Computed values

| crystal | case | theory | remark | VBM position with the wurtzite VBM as zero, anion-aligned [eV] | conduction band minimum relative to that of the wurtzite phase, anion-aligned [eV] |
|---|---|---|---|---|---|
| GaN, layered hexagonal, buckling suppressed by constraint, Sb dopant on 16.7% of cation sites | stress-free, one quasi-random Ga40Sb8N48 cell | HSE06 on r2SCAN+rVV10 geometries | not checked against measurements | -0.62 | -0.40 |
| zinc blende AlN with Fe on 16.7% of the cation sites | stress-free, one quasi-random Al40Fe8N48 cell | HSE06 on r2SCAN+rVV10 geometries | not checked against measurements; an electronic state is unsure | 0.04 | -0.46 |
| AlN:Zn,Ge (16.7 and 16.7 cat%, respectively), layered hexagonal structure with the layers fixed flat | stress-free, one quasi-random Al32Zn8Ge8N48 cell | HSE06 on r2SCAN+rVV10 geometries | not checked against measurements | 0.73 | -0.03 |
| cation-deficient rocksalt Zn<sub>0.67</sub>Mg<sub>0.33</sub>O with 12.5% In and 6.25% compensating vacancies on the cation sublattice | stress-free, one quasi-random Zn23Mg16In6O48 cell | HSE06 on r2SCAN+rVV10 geometries | not checked against measurements | 0.25 | 0.57 |
| rock salt GaN with Li on 8.33% of the cation sites and Si on 16.7% of the cation sites | stress-free, one quasi-random Ga36Si8Li4N48 cell | HSE06 on r2SCAN+rVV10 geometries | not checked against measurements | -0.83 | -0.85 |
| BeO, layered hexagonal, buckling suppressed by constraint, Zn dopant on 16.7% of cation sites | stress-free, one quasi-random Be40Zn8O48 cell | HSE06 on r2SCAN+rVV10 geometries | not checked against measurements | 0.07 | -0.70 |
| vacancy-compensated Si-doped zinc-blende Zn<sub>0.67</sub>Mg<sub>0.33</sub>O (Si on 4.17% and vacancies on 4.17% of cation sites) | stress-free, one quasi-random Zn28Mg16Si2O48 cell | HSE06 on r2SCAN+rVV10 geometries | not checked against measurements | 0.00 | -0.17 |
| ZnO:Li,Ga (16.7 and 16.7 cat%, respectively), layered hexagonal structure with the layers fixed flat | stress-free, one quasi-random Zn32Li8Ga8O48 cell | HSE06 on r2SCAN+rVV10 geometries | not checked against measurements | 0.13 | 0.08 |
| zinc blende Al0.75Sc0.25N with P on 2.08% of the anion sites | stress-free, one quasi-random Al36Sc12PN47 cell | HSE06 on r2SCAN+rVV10 geometries | not checked against measurements | -0.03 | -0.66 |
| cubic rocksalt (B1) AlN with boron and yttrium substituting 8.33% and 8.33% of the cations, respectively | stress-free, one quasi-random Al40B4Y4N48 cell | HSE06 on r2SCAN+rVV10 geometries | not checked against measurements | 0.48 | -0.14 |
| zinc blende ZnO co-doped with 16.7% Na and 16.7% In on the cation sites | stress-free, one quasi-random Zn32Na8In8O48 cell | HSE06 on r2SCAN+rVV10 geometries | not checked against measurements | -0.30 | 0.01 |
| zinc-blende ZnO doped with 8.33% Na on the cation sublattice and compensated by 4.17% vacancies on the O sublattice | stress-free, one quasi-random Zn44Na4O46 cell | HSE06 on r2SCAN+rVV10 geometries | not checked against measurements | -0.04 | -0.06 |
| zinc blende ZnO co-doped with 25% Li and 25% Al on the cation sites | stress-free, one quasi-random Zn24Li12Al12O48 cell | HSE06 on r2SCAN+rVV10 geometries | not checked against measurements | -0.22 | -0.03 |
| zinc blende GaN with Li on 12.5% of the cation sites and Ti on 25% of the cation sites | stress-free, one quasi-random Ga30Ti12Li6N48 cell | HSE06 on r2SCAN+rVV10 geometries | not checked against measurements | 0.54 | -0.21 |
| GaN:Mg,Ta (16.7 and 8.33 cat%, respectively), layered hexagonal structure with the layers fixed flat | stress-free, one quasi-random Ga36Mg8Ta4N48 cell | HSE06 on r2SCAN+rVV10 geometries | not checked against measurements | 0.41 | -0.30 |
| rock salt Zn0.67Mg0.33O with Sn on 4.17% of the cation sites and compensating vacancies on 4.17% of the cation sites | stress-free, one quasi-random Zn28Mg16Sn2O48 cell | HSE06 on r2SCAN+rVV10 geometries | not checked against measurements | 0.12 | 0.63 |